formula; space group; case; functional; remark; result
LiAlGe6; P-1; temperature: 900, bands: hse06, carriers: holes, doping: 19; strained cells' levels (r²SCAN, without spin-orbit coupling); -; valence-band deformation potential 1.7 eV
Y4ON3; Pm-3m; -; r²SCAN; -; ΔHf -2.30 eV/atom
Sn5SiO3; P2_1; -; r²SCAN; -; "density 4.94 g/cm³; energy above the convex hull of competing phases 95 meV per atom; cohesive energy of the solid 4.50 eV/atom; N(EF) 0.00 per eV per atom"
(112) nitryl fluoride surface; Cmc2_1; -; r²SCAN+rVV10; may be polar; surface energy 0.22 J m-2
nickel bromate; P2_1; -; r²SCAN+U; the magnetic order is undecided; net spin moment 0.22 μ_B/atom
ordered Ba0.5Ca0.5Ag5; P6/mmm; -; GGA-PBEsol; -; "density 8.32 g/cm³; energy above the convex hull of competing phases 9 meV per atom; N(EF) 0.47 per eV per atom"
MgSi2P2Cl2; R3m; -; r²SCAN+rVV10; -; "κph,a (300 K, r2SCAN BTE) 45.87 W m-1 K-1; κ_lat,b (300 K, BTE, r2SCAN) 45.87 W m-1 K-1; κL along c at 300 K (r2SCAN-BTE) 1.00 W m-1 K-1; phonon mean-free-path at a normalised accumulated thermal conductivity of 0.5 at 300 K (Peierls–Boltzmann equation, r²SCAN) 112.2 nm; average LTC at 300 K excluding isotope scattering, from r2SCAN Boltzmann transport calculations 32.01 W m-1 K-1; τ_4ph⁻¹/τ_tot⁻¹ for heat-carrying modes (r2SCAN-BTE, T = 300 K) 9.0 %"
Nb3V5O20; P4/n; -; r²SCAN+U, of the electrons alone, at long wavelengths; -; "RI 2.270; Δn 0.360"
ordered In0.2Al0.8N; I-4m2; temperature: 300; HSE; -; "lattice thermal conductivity (LTC) along the highest-LTC direction, HSE06-BTE, 300 K 130.66 W m-1 K-1; average isotopically pure lattice thermal conductivity at 300 K (BTE, HSE06) 101.61 W m-1 K-1; HSE06-BTE ratio of four-phonon to total scattering for heat-conducting modes at T = 300 K 3.0 %; thermal-conductivity-weighted median phonon mean free path at 300 K from HSE06 BTE calculations 129.0 nm; κL along a at 300 K (HSE06, BTE) 130.66 W m-1 K-1; lattice thermal conductivity along the b axis at 300 K from the Boltzmann transport equation with HSE06 130.66 W m-1 K-1"
CsB2C12; P6/m; (0001) surface; r²SCAN; -; electron work function 2.20 eV
Sr2LuTaS6; P21/c; (10-1) surface; r²SCAN; -; surface energy 0.52 J m-2
AgO; Pm-3n; -; r²SCAN; -; net spin moment 0.00 μ_B/atom
NaCa2C6S2; R3m; -; GGA-PBEsol; -; ΔHf -0.77 eV/atom
K3TaS4; R3m; -; r²SCAN+rVV10; -; net spin moment 0.00 μ_B/atom
ordered Sr0.5Ca0.5TaO2N; P2_1; -; HSE; -; net spin moment 0.00 μ_B/atom
ordered Ga0.5Al0.5SiSe; P-3m1; -; HSE; -; calculated minimum direct energy gap 1.56 eV